Computed values

Q: What does ωB97X-V give for an intermediate of the gas-phase ligand exchange MoBr4 + Al(CH3)3 → Mo(CH3)Br3 + Al(CH3)2Br (triplet, with both the old and the new bonds)?
A: The Mo···Al separation in the additional bonding contact between the reactants is 2.69 Å, the Mayer bond order of the extra molybdenum–aluminum bond connecting the two reactant fragments is 0.23, the Mo···C separation in the additional bonding contact between the reactants is 2.59 Å, the Mayer bond order of the extra molybdenum–carbon bond connecting the two reactant fragments is 0.38, the net Hirshfeld charge on the first reactant moiety is -0.13 e and the α minus β electron population on the first reactant's atoms is 1.94.

Task: estimate the ωB97X-V result for an intermediate of the gas-phase ligand exchange Mo(N(CH3)2)4 + AlH3 → MoH(N(CH3)2)3 + AlH2(N(CH3)2) (total spin 0, having both the existing and the new bonds).
Answer: Mo···Al separation in the additional bonding contact between the reactants 2.88 Å, Mayer bond order of the extra molybdenum–aluminum bond connecting the two reactant fragments 0.21 and net Hirshfeld charge on the first reactant moiety 0.19 e